First-principles data

amorphous mixed oxide of indium, gallium and zinc in the atomic proportions 2:3:1, O atom (neighbours Ga at 1.86 Å (which has 4 O), Zn at 1.91 Å (4 O), In at 2.11 Å (5 O)), quenched structure 7, no defects, broadening of 1 eV, energy axis shifted so the ZnO peak matches experiment by r2SCAN with half a core hole (remark: not checked against measurements; a learned potential made the glass) → cross section at the 1st of 3 maxima in the O K-edge NEXAFS spectrum 1.03 Mb, O K-edge absorption cross section at the 2nd of 3 peaks 1.16 Mb, O K-edge XANES peak cross-section (peak 3 of 3) 0.53 Mb
Si-Si oxidation in the Si(SiH3)F2-SiH3 silicon cluster model by H2O2(aq), cluster-continuum, 1 added explicit waters, etchant at 1 M, stepwise oxidative path by DLPNO-CCSD(T)/CBS//B3LYP-D4 plus ωB97M-V/SMD solvation (remark: this method missed its lab check; the change with temperature is unreliable) → lg(k/s⁻¹) per bond from Eyring theory at 80 °C and c(etchant) = 1 mol/L -5.1
Cu_1 on Zn(0001) by r2SCAN+rVV10 → energy change on exchange with a surface atom -0.938 eV
NH2/NH-terminated β-Si3N4(10-10) (4.5/4.5 per nm²) after swapping 0.8 NH2 per nm² for Br, surface unit cell of 1.32 nm² by r2SCAN+rVV10 → valence-band maximum (VBM) of the upper half-slab on the absolute vacuum scale -5.15 eV, LUMO energy of the top half of the slab with respect to the vacuum level -0.88 eV
(0001) face of wurtzite-structure ZnO after hydroxylation, carrying 5.6 OH bridges per nm², surface O atom (bonded to Zn, and to Cl of the adsorbate; 0.7 Å above the adsorbate-free surface's top heavy atom) beside reacted ClF3 (split into ClF2 (on O and Zn) and F (on Zn)), surface coverage 0.92 nm⁻² by PBEsol ΔSCF on r2SCAN+rVV10 geometries (remark: its lab check passed, but had no case like this; the slab has an unscreened polarization field; the slab's own field lowers the top's lines by roughly 0.2 eV against the substrate's; other products may be lower; less sure, as electrons probably drifted into a level that the hole pulls down) → O 1s BE (vs. E_vac of the adsorbate-free surface, one-point calibration to experiment) 536.21 eV, O 1s chemical shift referenced to the substrate's own O 1s line 2.69 eV
monoclinic hafnium oxide (space group P2_1/c, no. 14), Nb_Hf defect by DD-RSH-CAM (remark: less sure for a partly filled d or f shell; a charge may not be stable; this method missed its lab check) → E_CBM - E(1-/2-) 0.08 eV
Ge atom inserted into amorphous Zr2Al2O7, +4 charge state, Fermi level at the middle of the gap, averaged over supercells using the most stable site in each by DD-PBE0 on r2SCAN geometries (remark: not checked against measurements; a learned potential made the glass) → solution energy (atomic Ge reference) -3.44 eV
rutile titanium dioxide (space group P4_2/mnm, no. 136), Mn_Ti defect, charge +1, spin 2, about C1 symmetry, nucleus: O with 1 Mn at 1.96 Å and 2 Ti at 2.19 Å, 1.96 Å from the atom with the most spin by r2SCAN on HSE06 geometries (remark: a lower, rearranged state exists) → e²qQ/h for ¹⁷O -9.49 MHz, net spin within the atom's Voronoi cell 0.709 electrons
H interstitial in the interfacial region of amorphous Al2O3 on the (-201) surface of β-Ga2O3, 0.2 Å into the β-Ga2O3 from interface 1, bonded to 1 O at charge +1, bonded to 3 Al at charge -1, Fermi level at the VBM of β-Ga2O3, against H2 molecules by HSE06 (remark: one site in one model; not checked against measurements) → defect formation energy in charge state +1 -3.18 eV, defect formation energy in charge state 0 2.72 eV, defect formation energy in charge state -1 5.49 eV
Si0.5Ge0.5(100)-(2×1), with one H on each dimer atom, surface Ge atom (bonded to H and 2 Ge, and to Ga of the adsorbate; 0.1 Å above the adsorbate-free surface's top heavy atom) beside reacted GaCl3 (inserted into a surface Ge-Si bond), coverage 0.82 per nm² by r2SCAN+rVV10 (remark: one random arrangement of the alloy; other products may be lower) → internuclear distance of the germanium-hydrogen bond 1.55 Å, d_min(Ge–Ge) 2.43 Å, longest Ge–Ge bond length 2.44 Å, germanium–gallium bond distance to the adsorbate 2.40 Å
HZO (HfZrO4) (space group Pc, no. 7), Mg_Hf-La_Hf pair, polar orthorhombic phase, Hf and Zr in alternate (001) planes, charge 0, spin 1/2, about C1 symmetry, nucleus: Zr with 7 O at 2.05 to 2.27 Å, 2.09 Å from the atom with the most spin by PBEsol on HSE06 geometries (remark: a lower, rearranged state exists; the isotropic part lacks core polarization) → Zr-91 spin-dipolar hyperfine constant A_dip (A∥ = A_iso + 2A_dip) 0.41 MHz
InGaZnO4 (amorphous, surface OH: 6.9 nm⁻²), band of the symmetric Si-C stretch of CH3 bonded to Si (one mode per cell) at the reacting site after the step O-H* + SiMe3(NMe2) → O-SiMe3* + HNMe2, 1.2 nm² supercell by PBEsol (remark: not checked against measurements; one small patch, and a learned potential made the glass; the product may have lower forms; rough, from few k-points) → total in-plane IR intensity per cell (both components added) 0.5 km/mol
interstitially incorporated O2 molecule in amorphous gallium-zinc oxide (Ga:Zn molar ratio of 5:1), averaged over sites bordering voids by HSE06 (relaxed in HSE06) + transition-state theory with r2SCAN prefactors (remark: a learned potential made the glass; not checked against measurements; it may sooner change its charge at most sites; a lower hop is often missed; one hop doesn't show how mobile it is) → lg of the lowest-barrier O2 hop rate in s⁻¹ at 100 °C and charge 0 -12.1, lg of the lowest-barrier O2 hop rate in s⁻¹ at 250 °C and charge 0 -5.0, lg of the lowest-barrier O2 hop rate in s⁻¹ at 400 °C and charge 0 -1.2
hydrogenated amorphous silicon carbide (SiC:H) with 42% H (modelled as Si40C44H60), reaction Si-H + HBr → Si-Br + H2 of one molecule with one Si-H bond, at one 1.48 Å bond picked as typical, with the attacked Si bonded to 1 H, 1 C and 2 Si, and the leaving H to 1 Si by r2SCAN on r2SCAN+rVV10 geometries (remark: barely checked against measurements; the glass is a bond-switching model; other bonds change too; probably about 0.2 eV too low, to judge by coupled cluster on molecules; the highest of 2 saddles; the molecule is no longer intact at the start; a higher saddle may lie on the way) → E_TS − E(lowest state of the molecule beside the bond) 1.98 eV
unfunctionalized NiAl(110), ordered monolayer of the phosphonic acid C11H23O3P (R-PO(OH)2 → RPO3H* + ½ H2, R = undec-10-enyl) by r2SCAN+rVV10 on rev-vdW-DF2 geometries (remark: not checked against measurements; a small difference, which magnifies errors) → energy change per molecule added on taking the packing density from 3.46 to 4.33 per nm² (negative if energy is released) -3.7 eV
clean Mo(110) surface, band of the rock of CH3 bonded to three Mo (the higher in wavenumber of 2 such; one mode per cell) at the reacting site after the step AlMe3 → AlMe2* + Me*, 1.1 nm² supercell by r2SCAN+rVV10 (remark: such values missed their lab check in r2SCAN+rVV10; the product may have lower forms) → wave number (harmonic) 586 cm⁻¹, ν̃_harm with H replaced by ²H 438 cm⁻¹
cleavage by HF with HCl of the Si–O bond of Si(NH2)(OH)2–OSiH3, a silicon oxynitride cluster, in aqueous medium, reactants plus 3 explicit H2O, preformed etchant complex conc. 1 M, associative mechanism by ωB97M-V/SMD//B3LYP-D4 (remark: this method missed its lab check; probably overstates the barrier, as another protonated group would leave first) → gas-phase electronic contribution to ΔG‡ at 25 °C 51.9 kJ/mol, continuum solvation component of the Gibbs free energy barrier at 25 °C -4.2 kJ/mol, ΔZPE‡ at 25 °C -8.6 kJ/mol, thermal enthalpy term in the activation free energy at 25 °C 3.2 kJ/mol, entropy term (-TΔS) of the free energy barrier at 25 °C -6.4 kJ/mol
zinc-blende GaAs (space group F-43m), Mo on Ga's site, charge -1, atom: As with 1 Mo at 2.44 Å and 3 Ga at 2.45 Å, 2.4 Å from the defect by HSE06 ΔSCF on r2SCAN geometries (remark: such values missed their lab check; one k-point can split like atoms by about 0.3 eV) → As 3d core-level shift relative to the perfect crystal -0.63 eV
normal Si–O bond close to the interface of HfO2/SiO2 on Si(110), 1.0 Å into the amorphous SiO2 from interface 1, the upper (110) face of Si against SiO2, total charge 0, reaction: among the atoms of Si-O + HF, a step that breaks O-H and F-H and forms O-H, Si-F, O-Hf and Si-F by HISS + transition-state theory with a kT/h prefactor (remark: one path at one site in one model; a more direct path may be much lower; an end point may not be fully relaxed; not checked against measurements) → log₁₀ of the forward reaction rate (s⁻¹) including zero-point energy at 125 °C 1.2, log₁₀ of the forward reaction rate (s⁻¹) including zero-point energy at 400 °C 6.2, log10 of the backward rate constant in s⁻¹, including ZPE correction, at 125 °C 8.7, log10 of the backward rate constant in s⁻¹, including ZPE correction, at 400 °C 10.7
dissociation of adsorbed SiBr3Cl into adsorbed SiBr3 and adsorbed Cl on the Si-terminated (021) surface of ZrSi2 (c < a < b setting) by harmonic transition-state theory on RPBE//rev-vdW-DF2 (remark: DFT didn't follow the whole path) → base-10 logarithm of the per-site reverse rate constant in s⁻¹ at 300 °C and unit coverages -3.1, log10 of the reaction probability per incident gas molecule at 300 °C -12.5
tetragonal HfO2:Sc,W (P42/nmc, 6.25% Sc and 3.12% W relative to all cations), fully relaxed, single Hf29Sc2WO64 SQS by HSE06 on r2SCAN+rVV10 geometries (remark: not checked against measurements) → calculated band gap (counting any defect levels) 4.25 eV
amorphous In-Ga oxide (In:Ga = 1:1), O atom (bonded to 3 Ga; 3.81 Å from the defect) at an O vacancy holding two H (charge 0; as two H on metals; the missing O was bonded to 2 In and 2 Ga; nearest metals Ga at 2.2 Å, Ga at 2.2 Å, In at 2.3 Å, In at 2.8 Å and In at 3.4 Å) by r2SCAN (remark: not checked against measurements; a learned potential made the glass; with the core hole its sign may differ) → O 1s binding energy shift without final-state effects, relative to the O average in the defect-free film 0.22 eV, initial-state chemical shift of the O 1s XPS binding energy from the same atom's defect-free value 0.18 eV
individual nickel atom adsorbed on the (111) surface of iridium under an equibiaxial compressive strain of 3% by transition-state theory on RPBE with r2SCAN+rVV10's prefactor (remark: not checked against measurements) → surface-diffusion hop rate per path, lowest-barrier direction, 25 °C 1.5e+09 s⁻¹, surface-diffusion hop rate per path, lowest-barrier direction, 100 °C 6.7e+09 s⁻¹, surface-diffusion hop rate per path, lowest-barrier direction, 250 °C 3.8e+10 s⁻¹, surface-diffusion hop rate per path, lowest-barrier direction, 400 °C 9.9e+10 s⁻¹
monoclinic ZrO2 (space group P21/c), Hf on Zr's site next to Mg on Zr's site, charge -1, spin 1/2, about C1 symmetry, nucleus: O with 1 Mg at 2.18 Å, 1 Zr at 2.20 Å and 1 Hf at 2.23 Å, with the most spin by DD-PBE0 on HSE06 geometries (remark: this charge is never the stable one) → ¹⁷O isotropic hyperfine coupling constant -40.9 MHz, anisotropic ¹⁷O hyperfine coupling constant b (A∥ = a + 2b) -125 MHz, e²qQ/h for ¹⁷O -14.8 MHz, net spin within the atom's Voronoi cell 0.856 electrons